Simulation summary

VWIrRh5 [Amm2] by PET-OMAD-S (machine-learned potential) => transverse sound velocity v_t of the polycrystalline aggregate 3.183 km s⁻¹, Debye temperature Θ_D from the average sound velocity 442.7 K
Sr3Cr2O8 [R-3m], neutral O vacancy (V_O) (2-fold site), 26-atom cell by r2SCAN (remark: doubtful: differences from other cells or methods may come from unequal k-meshes, smearings or other settings) => highest spin moment of any atom 1.829 Bohr magnetons
Ti3Rh [Cmcm], (001) facet, 8.8 Å film by vdW-DF3-opt1 => E_vac − E_F 4.38 eV
La2H2Cl3I [P3m1], neutral native Cl interstitial (Cl_i), 32-atom cell by r2SCAN+D3(BJ) => displacement d_max of the most displaced host atom 0.403 Å
WSeTe [Pmmn], As replacing Se (As_Se), 1 in 8 by HSE06 (remark: doubtful: it includes the strain energy of another functional's geometry) => substitution energy E_sub 1.56 eV
SrO4Cl2, neutral Sr vacancy (V_Sr) in a sheet, 28-atom cell by MS0 => E_vac − E_F 4.91 eV
Zn3HgS3Se [Amm2] by r2SCAN => mean atomic volume 21.8 Å³ per atom
Y2LuScS6 [C2/m] by PET-OMat-S (machine-learned potential) => mean atomic volume 21.6 Å³ per atom
ScHfIrCo [F-43m], (110) facet, 4.5 Å film by r2SCAN+SOC => E_vac − E_F 3.91 eV
InSiO3 [P-31m] by BLYP => formation enthalpy -1.85 eV per atom
Ga5N2As2Sb [R3m], (11-20) surface, 7.4 Å film by PBEsol => IP 4.88 eV
TaVGe [Pnma], (010) facet, 3.4 Å film by HSE06 (remark: doubtful: it includes the strain energy of another functional's geometry) => E_surf 2.62 J m-2
Ba3Zn2Sn4 [C2/m] by BEEF-vdW (remark: doubtful: it includes the strain energy of another functional's geometry) => formation enthalpy -0.54 eV per atom
Ni6InSn [P-6m2], neutral B interstitial, 24-atom cell, from the pure elements by optB86b-vdW (remark: doubtful: it includes the strain energy of another functional's geometry) => ΔE_f -0.44 eV
Zn2GeSiN4 [I-42m], neutral Si-on-Ge antisite (Si_Ge), 40-atom cell by GW (G₀W₀@r2SCAN) => calculated maximum gap around the Fermi energy 3.442 eV, calculated HOMO-LUMO energy gap ΔE_HL 3.442 eV
Pd7CuAs2 [I4/mmm], Pb substituting for As, 1 in 6 by MS-B86bl => mean density of states in a window of roughly ±0.4 eV centred on E_F 0.504 states/eV per atom